DFT results

cubic Pt (space group #225), one nitrogen atom captured by a single vacancy, equilibrium vacancies, 1 bar N₂, compound formation excluded by PBEsol on rescaled r²SCAN geometries (remark: not checked against measurements; run without spin, though r2SCAN would give the crystal moments; a site further from the vacancy may bind it more) => log10 of the nitrogen solubility (atoms per host atom) at 100 °C -40.2, log10 of the nitrogen solubility (atoms per host atom) at 400 °C -23.8, log10 of the nitrogen solubility (atoms per host atom) at 800 °C -16.1
hexagonal Ti (space group #194), one nitrogen atom captured by a single vacancy, equilibrium vacancies, 1 bar N₂, compound formation excluded by r²SCAN+rVV10 on rescaled r²SCAN geometries (remark: not checked against measurements; a site further from the vacancy may bind it more; beyond the dilute limit, so only a formal value) => log10 of the nitrogen solubility (atoms per host atom) at 100 °C 20.9, log10 of the nitrogen solubility (atoms per host atom) at 400 °C 9.9, log10 of the nitrogen solubility (atoms per host atom) at 800 °C 4.9
cubic Al (space group #225), one nitrogen atom captured by a single vacancy, equilibrated vacancies, P_NH₃ = P_H₂ = 1 bar, provided no compound phase forms by PBEsol on rescaled r²SCAN geometries (remark: not checked against measurements; a site further from the vacancy may bind it more; beyond the dilute limit, so only a formal value) => log10 of the nitrogen solubility (atoms per host atom) at 800 °C -1.1